Formula, Method, Remark, Work function of the parted electrode [eV], Unrelaxed work of separation [J/m²]
"a-ZrO2 covered by crystalline Ru3Ti, with 4.5 interfacial O atoms per nm²", r²SCAN, a learned potential made the glass, 4.902, 3.374